DFT results

Compound; Symmetry; Theory; Remark; Result
RbLaFe₄As₄; P4/mmm; r²SCAN; -; "modulus of rigidity 30 GPa; E 76 GPa"
CaPbTe₂; P4/mmm; r²SCAN; -; compression modulus 41 GPa
ordered Mg₀.₇₅Zn₀.₂₅Te; P4̄3m; r²SCAN; -; calculated Kane energy EP of the lowest direct interband transition 8.03 eV
NdBi₃O₆; R3; r2SCANh; 4f moments left out; magnetic moment 0.00 μB per atom